Computed values

r2SCAN+rVV10 predicts that a freestanding (-111)-oriented monoclinic HfO₂ (P21/c) thin film with a thickness of 6 cation layers (bare, defects per 44 Å²: 2 Al on Hf and 1 V_O, dopant position: cation layer 1 (surface)) (remark: not checked against measurements) has an average effective coordination number of Al of 4.0, an average length of the bonds formed by aluminum of 1.801 Å, a ⟨q_Bader⟩ of Al of 2.48 e, a minimum Al–Al separation of 3.36 Å, a distance from the O vacancy to the nearest Al atom of 2.15 Å and a mean change in the vectors of bonds distant from the dopant sites of 0.01 Å.